cubic Ir3Ru (Pm-3m, no. 221); DFT (r2SCAN); net spin moment 0.00 Bohr magnetons per atom
triclinic NbNi2O5 (P1, no. 1); r²SCAN+U (remark: the magnetic order is undecided); net spin moment 0.00 Bohr magnetons per atom